Simulation summary

Task: estimate the LDA result for cation-deficient wurtzite AlN with 2.08% of cation sites vacant to compensate Si on 6.25% of cation sites ((0001)-oriented film at 0% biaxial strain, single Al44Si3N48 special quasirandom structure) (remark: not checked against measurements).
Answer: piezoelectrically stiffened longitudinal sound velocity along the c axis 10.85 km/s

Q: What does r²SCAN+rVV10 give for wurtzite-structure AlN alloyed with Sc at 50% cation-site occupancy, Sc atoms filling entire columns along c (Al24Sc24N48 periodic cell, no epitaxial constraint, relaxed lattice)?
A: The piezoelectrically stiffened longitudinal sound velocity along the c axis is 8.04 km/s.

Task: estimate the r²SCAN+rVV10 result for wurtzite GaN with 8.33% In on the cation sublattice ((0001)-oriented film at +3% biaxial strain, single Ga44In4N48 special quasirandom structure) (remark: not checked against measurements).
Answer: piezoelectrically stiffened longitudinal sound velocity along the c axis 7.50 km/s

Task: estimate the r²SCAN+rVV10 result for wurtzite AlN with 16.7% Y on the cation sublattice ((0001)-oriented film at -2% biaxial strain, single Al40Y8N48 special quasirandom structure) (remark: not checked against measurements).
Answer: piezoelectrically stiffened longitudinal sound velocity along the c axis 9.56 km/s

Q: What does PBEsol give for wurtzite Al0.67Sc0.33N with 16.7% B on the cation sublattice ((0001)-oriented film at -3% biaxial strain, single Al24Sc16B8N48 special quasirandom structure) (remark: not checked against measurements)?
A: The piezoelectrically stiffened longitudinal sound velocity along the c axis is 8.63 km/s.

Task: estimate the LDA result for wurtzite GaN with Sc on 41.7% of the cation sites ((0001) film at -1% biaxial strain, one quasi-random Ga28Sc20N48 cell) (remark: not checked against measurements).
Answer: piezoelectrically stiffened longitudinal sound velocity along the c axis 7.00 km/s

Q: What does r2SCAN give for Mg-substituted wurtzite AlN, 18.8% on cation sites, with 6.25% of N sites vacant to compensate (zero pressure, one Al39Mg9N45 SQS)?
A: The piezoelectrically stiffened longitudinal sound velocity along the c axis is 9.75 km/s.

Q: What does PBEsol give for wurtzite ZnO with Al on 12.5% of the cation sites and compensating vacancies on 6.25% of the cation sites (stress-free, one quasi-random Zn39Al6O48 cell) (remark: not checked against measurements)?
A: The piezoelectrically stiffened longitudinal sound velocity along the c axis is 6.18 km/s.